First-principles data

When CHCHCHC(a) → CCHCHC(a) + H(a) on TiN(100)-N/Ti is calculated with rev-vdW-DF2 (remark: this method missed its lab check), the activation energy (E<sub>a</sub>) relative to the adsorbed reactant state is 1.41 eV.
When Ir(CH<sub>2</sub>CHCH<sub>2</sub>)(CO)<sub>3</sub>(a) → Ir(CH<sub>2</sub>CHCH)(CO)<sub>3</sub>(a) + H(a) on IrAl(110)-Al/Ir is calculated with optB88-vdW//rev-vdW-DF2 (remark: the same calculation in rev-vdW-DF2 missed its lab check), the activation energy (E<sub>a</sub>) relative to the adsorbed reactant state is 0.99 eV and the E<sub>a</sub>,app (from the gas-phase reactant) is -2.51 eV.
When CH<sub>3</sub>COH(a) → CH<sub>3</sub>CO(a) + H(a) on the Rh(111) facet is calculated with r²SCAN+rVV10//rev-vdW-DF2 (remark: the same calculation in rev-vdW-DF2 missed its lab check; the slab's lower magnetic state isn't used), the activation energy (E<sub>a</sub>) relative to the adsorbed reactant state is 0.50 eV.
When H atom transfer from adsorbed SiH<sub>2</sub>Br to the Si-terminated Mo<sub>3</sub>Si(110) surface, leaving SiHBr* is calculated with optB88-vdW//rev-vdW-DF2 (remark: the same calculation in rev-vdW-DF2 missed its lab check), the activation energy (E<sub>a</sub>) relative to the adsorbed reactant state is 0.41 eV.